Task: estimate the HSE06 result for Pu (space group Fddd) (+3.6% biaxial strain in the (010) plane).
Answer: near-Fermi-level density of states (DOS, window half-width ≈ 0.2 eV) 0.748 states/eV per atom, average band velocity magnitude at EF 2.907 10⁵ m/s, strain energy 68.96 meV atom⁻¹ and average in-plane stress (σxx + σyy)/2 (tensile > 0) 17.73 GPa

Task: estimate the r2SCAN+rVV10 result for monoclinic SnHfSSe₃ (space group Pm, no. 6) (on the lattice of SnTiSSe3).
Answer: near-Fermi-level density of states (DOS, window half-width ≈ 0.2 eV) 0.130 states/eV per atom, Voigt–Reuss–Hill shear modulus 22.89 GPa, E_Hill 59.03 GPa and Poisson's ratio (Hill) 0.289